RPBE run on Cr5Se8 [No. 12], (001) slab, slab: large finished: adsorption energy of H by RPBE = -0.07 eV, adsorption energy of OH by RPBE = 0.39 eV, adsorption energy of H less that of OH by RPBE = -0.46 eV